DD-PBE0 gives H at an interstitial site of a-InGaSnZnO (In:Ga:Sn:Zn = 2:1:1:2) (Fermi energy at E_C, chemical potential set by ½H2) (remark: a learned potential made the glass; the activation energy is too high, to judge by measurements on In-Ga-Zn oxides) a sample-to-sample standard deviation of the sum of the lowest formation energy and the long-range migration barrier, charge state +1 of 0.13 eV.
HSE06 (relaxed in HSE06) predicts that a-In-Sn-Zn-O (In:Sn:Zn = 4:1:1) containing an H_i defect (Fermi energy at E_C, chemical potential set by ½H2) (remark: a learned potential made the glass; the activation energy is too high, to judge by measurements on In-Ga-Zn oxides) has a sample-to-sample standard deviation of the sum of the lowest formation energy and the long-range migration barrier, charge state +1 of 0.13 eV.